r2SCAN predicts that HfAuGe2 in P4/nmm, tetragonal has a calculated energy gap of 0.0 eV.
r2SCAN predicts that Ba2Pt6InGe in C2/m, monoclinic has an average Bader volume per Ba atom of 26.1 Å3, an average Bader volume per Pt atom of 23.9 Å3, an average Bader volume per In atom of 19.3 Å3 and an average Bader volume per Ge atom of 15.0 Å3.
r2SCAN gives Ti2MnRh in P4/mmm, tetragonal a distance between the nearest titanium and manganese atoms of 2.56 angstrom and a distance between the nearest titanium and rhodium atoms of 2.67 angstrom.
r2SCAN gives Sc4Sb3Se in Cmmm, orthorhombic a distance between the nearest scandium and selenium atoms of 2.85 angstrom and a distance between the nearest scandium and antimony atoms of 2.89 angstrom.
r2SCAN predicts that Mo2NiIr in Pmm2, orthorhombic has a cell volume per atom of 14 Å^3/atom.
r²SCAN+rVV10 predicts that Sn2Te3 in Pnma has a Sn 5s orbital occupancy per atom of 1.9, an occupied Sn 5s band centre relative to the VBM of -6.50 eV, a Sn 5p orbital occupancy per atom of 2.0, a Te 5s orbital occupancy per atom of 1.8, an occupied Te 5s band centre relative to the VBM of -11.58 eV and a Te 5p orbital occupancy per atom of 4.2.
r²SCAN+rVV10 gives Sr2SnN in Cmcm a Fermi-level density of states of 0.24 per eV per atom.
r²SCAN+rVV10 shifted to the HSE06 gap predicts that C5H5ClN2 in P21/c has a refractive index n_b at 589 nm of 1.67, a n at 589 nm along the indicatrix axis 4° from the crystallographic c axis of 1.91 and a refractive index at 589 nm nearly parallel to a* of 2.00.